Co4RhNiAl6 (space group Imm2), +1% uniaxial strain along [001]; HSE12s; theoretical band gap 0.00 eV
Cd3SSe2 (space group P3m1); HSE12; theoretical band gap 1.92 eV
Co7Ni5 (space group Pmm2); rev-vdW-DF2; theoretical band gap 0.00 eV
TlZnI3 (space group C2/m, monoclinic); r²SCAN; theoretical band gap 3.26 eV